Calculated properties

r2SCAN meta-GGA gives CuAu-ordered CuInS2 in #115 (ε_biax = +1% in the (001) plane, all other strains zero) an energy relative to the unstrained cell of 2.119 meV/atom and a mean in-plane stress, positive in tension of 1.556 GPa.
SevenNet-0+D3(BJ) (machine-learned potential) gives OsRuFe2P8 in C2/m (+2% uniaxial strain along [001], other dimensions held) an energy relative to the unstrained cell of 6.209 meV/atom and a uniaxial stress, positive in tension of 7.442 GPa.
r²SCAN-L gives delafossite CuAlO2 in #166 (ε_biax = +3% in the (10-10) plane, all other strains zero) an energy relative to the unstrained cell of 25.86 meV/atom and a mean in-plane stress, positive in tension of 13.35 GPa.
DFT (PBEsol) gives ordered Mg0.25Zn0.25Cd0.5Te in #8 ((010) biaxial strain, ε = -1.5%) an energy relative to the unstrained cell of 3.155 meV/atom and a mean in-plane stress, positive in tension of -1.041 GPa.
PET-OMAD-S (machine-learned potential) predicts that rock-salt SnSe (under uniaxial strain of -1.2% in the [110] direction) has an energy relative to the unstrained cell of 0.401 meV/atom and a uniaxial stress, positive in tension of -0.415 GPa.
Stillinger-Weber (force field) gives ordered HgS0.5Te0.5 in #115 ((001) biaxial strain, ε = +1%) an energy relative to the unstrained cell of 0.904 meV/atom and a mean in-plane stress, positive in tension of 0.501 GPa.
DFT (PBEsol) predicts that B2 N1 P1 in #122 (under uniaxial strain of +2% in the [100] direction) has an energy relative to the unstrained cell of 4.607 meV/atom and a uniaxial stress, positive in tension of 8.906 GPa.
DFT-LDA gives B1 MgO (under uniaxial strain of -2% in the [001] direction) an energy relative to the unstrained cell of 3.458 meV/atom and a uniaxial stress, positive in tension of -6.337 GPa.